Task: estimate the MACE-MPA-0 (machine-learned potential) result for MgHg$_2$ZnTe$_4$ [Pmm2].
Answer: E$_f$ -0.43 eV atom⁻¹

Q: What does r²SCAN give for MgYAlGe$_2$ [P3m1]?
A: The E$_f$ is -0.59 eV atom⁻¹.

Q: What does LDA give for KCaIrH$_6$ [F$\bar{4}$3m]?
A: The E$_f$ is -0.66 eV atom⁻¹.

Task: estimate the r²SCAN result for Ge$_3$C [P$\bar{6}$m2].
Answer: E$_f$ 0.59 eV atom⁻¹

Q: What does PBEsol give for BiSbGeO$_5$ [Cm]?
A: The E$_f$ is -1.46 eV atom⁻¹.

Q: What does PBEsol give for Mg$_3$PtSi$_3$Ge$_2$ [P$\bar{6}$2m]?
A: The E$_f$ is -0.24 eV atom⁻¹.

Task: estimate the r2SCAN+D3(BJ) result for CuAgN2C2O2 [C2/m].
Answer: E$_f$ 0.34 eV atom⁻¹

Q: What does LDA give for Pd3AuSn2 [P-3m1]?
A: The E$_f$ is -0.41 eV atom⁻¹.

Q: What does PBEsol give for Ti$_2$ZrRh [P4/mmm]?
A: The E$_f$ is -0.41 eV atom⁻¹.

Q: What does HSE06 give for HgZn3Se3Te [P3m1] (remark: doubtful: it includes the strain energy of another functional's geometry)?
A: The E$_f$ is -0.63 eV atom⁻¹.

Task: estimate the AM05 result for Sc$_3$Al$_4$Ge$_2$ [P$\bar{6}$2m].
Answer: E$_f$ -0.54 eV atom⁻¹

Q: What does HSE06 give for Ti$_2$MnB$_6$ [R$\bar{3}$m]?
A: The E$_f$ is -0.74 eV atom⁻¹.

Q: What does PBEsol give for LiAg2AlF6 [Fm-3m]?
A: The E$_f$ is -2.37 eV atom⁻¹.

Q: What does HSE06 give for Ag$_2$B$_2$TeSe$_3$ [C2]?
A: The E$_f$ is -0.08 eV atom⁻¹.

Task: estimate the LDA result for tellurium dioxide (TeO$_2$) [Pmc2$_1$] (remark: doubtful: it includes the strain energy of another functional's geometry).
Answer: E$_f$ -1.16 eV atom⁻¹
Experiment gives TeO2 (P41212) a formation enthalpy of -322.6 kJ/mol (298 K).

Q: What does r2SCAN+rVV10 give for Mn2B [I4/mcm]?
A: The E$_f$ is -0.21 eV atom⁻¹.
Experiment gives it a formation enthalpy of -91.6 kJ/mol (tetragonal, 298 K).

Q: What does SCAN+rVV10 give for YAuZnIn [F$\bar{4}$3m]?
A: The E$_f$ is -0.67 eV atom⁻¹.

Task: estimate the PBEsol result for HfZrTa2Ge2 [I4mm].
Answer: E$_f$ -0.67 eV atom⁻¹

Q: What does AM05 give for BaSrC$_2$O$_6$ [P2$_1$/m] (remark: doubtful: it includes the strain energy of another functional's geometry)?
A: The E$_f$ is -2.30 eV atom⁻¹.

Task: estimate the RPA@r2SCAN result for MgCuP [F$\bar{4}$3m].
Answer: E$_f$ -0.48 eV atom⁻¹

Q: What does PET-OMAD-S (machine-learned potential) give for In$_6$N$_4$PAs [P3m1]?
A: The E$_f$ is 0.08 eV atom⁻¹.

Q: What does PBEsol give for HfTiMn$_4$ [F$\bar{4}$3m]?
A: The E$_f$ is -0.29 eV atom⁻¹.

Task: estimate the r2SCAN+D3(BJ) result for LaFBrI [R3m].
Answer: E$_f$ -3.06 eV atom⁻¹

Task: estimate the r²SCAN result for PdMnO$_2$ [R$\bar{3}$m].
Answer: E$_f$ -1.43 eV atom⁻¹